DFT results

formula, system, functional, remark, result
vitreous LaAlO3, "reaction La-O + H2 → La-H + H-O of one molecule with one La-O bond, at one 2.68 Å bond picked as typical, with the attacked La bonded to 6 O, and the leaving O to 1 Al and 3 La at angles of 92°, 100° and 141° to the bond", r2SCAN+rVV10, a learned potential made the glass; other bonds change too; the attacked bond doesn't fully break, ΔE_ZPE at the TS (vs. free gas + empty glass) 0.18 eV; ZPE correction to the reaction energy (from the gas-phase molecule and pristine glass) 0.22 eV
vitreous GeSe2, "reaction Ge-Se + H2O → Ge-OH + H-Se of one molecule with one Ge-Se bond, at one 2.34 Å bond picked for a low transition state, with the attacked Ge bonded to 4 Se, and the leaving Se to 2 Ge at an angle of 103° to the bond", r2SCAN+rVV10, "a learned potential made the glass; the highest of 2 saddles; rough, as the saddle's unstable mode wasn't resolved", ΔE_ZPE at the TS (vs. free gas + empty glass) 0.04 eV
amorphous Si4O5N2, "reaction Si-N + HBr → Si-Br + H-N of one molecule with one Si-N bond, at one 1.73 Å bond picked as typical, with the attacked Si bonded to 3 O and 1 N, and the leaving N to 3 Si at angles of 111° and 117° to the bond", r2SCAN+rVV10, a learned potential made the glass; the highest of 2 saddles; the attacked bond doesn't fully break, ΔE_ZPE at the TS (vs. free gas + empty glass) 0.00 eV
hydrogenated amorphous Si network (H12Si108) in which 10% of the atoms are H, "reaction Si-Si + HBr → Si-Br + H-Si of one molecule with one Si-Si bond, at one 2.29 Å bond picked as typical, with the attacked Si bonded to 1 H and 3 Si, and the leaving Si to 4 Si at angles of 103°, 113° and 123° to the bond", r2SCAN+rVV10, a learned potential made the glass; some cells of the glass have a lower form; the attacked bond doesn't fully break, ΔE_ZPE at the TS (vs. free gas + empty glass) -0.04 eV
amorphous Si2N2O, "reaction Si-N + CH3OH → Si-OCH3 + H-N of one molecule with one Si-N bond, at one 1.73 Å bond picked for a low transition state, with the attacked Si bonded to 1 O and 3 N, and the leaving N to 3 Si at angles of 93° and 156° to the bond", r2SCAN+rVV10, a learned potential made the glass; the attacked bond doesn't fully break; a higher saddle may lie on the way, ΔE_ZPE at the TS (vs. free gas + empty glass) 0.01 eV
a-Si3N4 with 4.3 NH2/nm² and 4.3 NH/nm², "etch step (*N)3Si(NH2) + HF(g) + NH3(g) → (*N)3SiF + NH3(g) + NH3(g) (HF replacing NH2, with NH3 as the proton's relay), at the Si that starts bonded to N at 1.73, N at 1.73, N at 1.79 and N at 1.79 Å, whose 1.73 Å bond breaks, 1.16 nm² cell", r2SCAN+rVV10, "one patch of a glass that a learned potential made; one site of one small amorphous model; the surface is metastable, as it has a lower form", ZPE correction to E_TS (referenced to the separated reactants) 0.22 eV
vitreous As2Se3, "reaction As-As + HCl → As-Cl + H-As of one molecule with one As-As bond, at one 2.55 Å bond picked for a low transition state, with the attacked As bonded to 2 Se and 1 As, and the leaving As to 1 Se and 2 As at angles of 85° and 101° to the bond", r2SCAN+rVV10, a learned potential made the glass; the highest of 2 saddles; a higher saddle may lie on the way, ΔE_ZPE at the TS (vs. free gas + empty glass) 0.03 eV